Calculated properties

NbWB [No. 63], (111) slab
functional: DFT (r2SCAN)
remark: on (111), with the saddle 0.41 eV below the gas
r2SCAN activation energy for H$_2$O dissociation from the gas phase: 0.00 eV

La$_2$Co$_2$Te [No. 194]
functional: DFT (r2SCAN)
formation energy E$_f$ of the most favorable swap defect between two different elements: 2.47 eV